Task: estimate the PBE0-D3(BJ) result for gaseous SiCl2(NCMe) (NCMe: acetonitrile).
Answer: molecular dipole 8.78 D, energy of the highest occupied molecular orbital -6.18 eV, computed HOMO-LUMO energy gap 4.87 eV, vibrational zero-point energy 131.2 kJ/mol, S°_298 390 J/(mol K) and harmonic ν̃ of the most intense IR band 462 cm⁻¹

Task: estimate the RPBE//rev-vdW-DF2 result for RuO4(ads) on NH-precovered Ru(0001) with a NH areal density of 5.9 × 10^14 cm⁻² (surface cell area 1.02 nm²) (remark: the same calculation in rev-vdW-DF2 missed its lab check on clean surfaces; an adsorbed state may be short-lived).
Answer: E_ads (negative if bound) -1.92 eV

Task: estimate the r2SCAN ΔSCF result for the (P_{C} + O_{C}) complex in 4H-silicon carbide (4H polytype, charge +1, on the C site with 4 Si at 1.89 Å, atom: Si with 2 C at 1.86 to 1.87 Å, 1 P at 2.24 Å, 1 O at 2.35 Å and 1 Si at 2.51 Å, 2.2 Å from the defect) (remark: such values missed their lab check; the frozen core may make Si's shifts 10 to 20% too large).
Answer: Si 2p XPS chemical shift vs. the equivalent site in the defect-free crystal -0.04 eV, Si 2p binding energy minus its site-averaged value in the defect-free lattice -0.02 eV, initial-state contribution to the Si 2p core-level shift relative to the same site in the perfect crystal 0.36 eV and final-state contribution to the Si 2p core-level shift relative to the same site in the perfect crystal -0.40 eV

Q: What does r2SCAN-D4//ωB97X-D3(BJ) give for the gas-phase dissociative electron attachment e⁻ + InHEt2 → InEt2⁻ + H (remark: not checked against measurements)?
A: The thermodynamic threshold energy at 0 K is 1.65 eV.

Task: estimate the r2SCAN molecular dynamics result for the recoil ejection of SiH2 from the surface of Si(111), with one H on each top Si atom, then modified (added H: 3.5 per nm²) (one run with SiH2 recoiling as a unit at an initial 6.554 eV along the outward normal, bound to the surface by 2 Si–Si bonds, its Si starting 0.94 Å below the uppermost atom, 1.15 nm² supercell at 0 K).
Answer: SiH2 center-of-mass kinetic energy along the surface normal at 8.37 fs 5.77 eV, SiH2 center-of-mass kinetic energy along the surface normal at 17.48 fs 4.15 eV, SiH2 center-of-mass kinetic energy along the surface normal at 28.77 fs 2.42 eV, SiH2 center-of-mass kinetic energy along the surface normal at 43.73 fs 1.07 eV, SiH2 center-of-mass kinetic energy along the surface normal at 65.55 fs 0.58 eV and SiH2 center-of-mass kinetic energy along the surface normal at 94.15 fs 0.45 eV

Q: What does scalar-relativistic r2SCAN give for an isolated system of one neutral gallium atom and one neutral yttrium atom (lowest potential curve found, separated-atom asymptote set to zero) (remark: not checked against measurements)?
A: The interatomic potential energy U(r) at r = 0.3 Å is 7799.4 eV, the interatomic potential energy U(r) at r = 0.35 Å is 5244.1 eV, the interatomic potential energy U(r) at r = 0.4 Å is 3655.4 eV, the interatomic potential energy U(r) at r = 0.45 Å is 2602.5 eV, the interatomic potential energy U(r) at r = 0.5 Å is 1910.9 eV and the interatomic potential energy U(r) at r = 0.6 Å is 1063.8 eV.

Q: What does r²SCAN give for an O atom (bonded to 1 In, 1 Ga and 2 Zn; 2.70 Å from the defect) at an O vacancy (charge +2; the missing O was bonded to 1 In, 1 Ga and 2 Zn; nearest metals In at 2.3 Å, Zn at 2.4 Å, Zn at 2.5 Å, Ga at 2.8 Å and Zn at 3.4 Å) in low-density amorphous structure of InGaZnO4 at 5.24 grams per cubic centimetre (remark: not checked against measurements; a learned potential made the glass; without the cell's charged background, about 0.2 eV higher per unit of positive charge; with the core hole its sign may differ)?
A: The O 1s XPS binding energy shift (initial-state approximation) referenced to the mean of all O sites in the defect-free film is 0.59 eV and the defect-induced initial-state shift in the O 1s binding energy of the same atom is 0.37 eV.

Task: estimate the LDA result for Sr-doped polar orthorhombic HfO2 (Pca2₁) with Sr on 6.25% of cation sites and charge-compensating vacancies on 3.12% of O sites ((001) film, εxx = εyy = +2%, single SQS cell (Hf30Sr2O62)) (remark: not checked against measurements).
Answer: lattice constant a 5.311 Å, b-axis lattice parameter 5.081 Å and c-axis lattice constant 4.981 Å

Task: estimate the harmonic transition-state theory on r2SCAN+rVV10//rev-vdW-DF2 result for dissociation of adsorbed CO into C* and O* on Mo(321) (remark: the same calculation in rev-vdW-DF2 missed its lab check on barriers).
Answer: 200 °C forward rate constant, log10(k/s⁻¹) 6.8, 300 °C forward rate constant, log10(k/s⁻¹) 7.8, 400 °C forward rate constant, log10(k/s⁻¹) 8.5, 300 °C reverse rate constant per site at unit coverages, log10(k/s⁻¹) -4.8 and log10 γ at 300 °C, γ = reaction probability per gas-surface collision 0.0

Task: estimate the r²SCAN result for a symmetric Σ5 [001] tilt grain boundary on the (310) plane of CsCl-type RuAl containing Zn in place of Al (solute coverage 1.18 atoms/nm²) (remark: not checked against measurements).
Answer: lowest segregation energy relative to the same kind of site in bulk RuAl (negative if bound) -0.69 eV

Task: estimate the HSE06 ΔSCF on r2SCAN geometries result for As on Si's site next to interstitial F in alpha-quartz SiO2 [P3221] (charge 0, atom: O with 1 Si at 1.65 Å and 1 As at 1.73 Å, 1.7 Å from the defect) (remark: such values missed their lab check).
Answer: O 1s core-level shift (CLS) referenced to the ideal bulk crystal 0.19 eV

Task: estimate the r2SCAN+rVV10 result for C2H6 adsorbed on the hydroxylated monoclinic HfO2 (-111) surface (2.3 terminal OH/nm² and 2.3 bridging OH/nm²) (not dissociated, surface concentration 0.76E14 cm-2).
Answer: shortest H_ads–Hf_surf bond distance 2.58 Å, largest change in C-H bond length on adsorption 0.006 Å and largest adsorption-induced change in C-C bond length -0.001 Å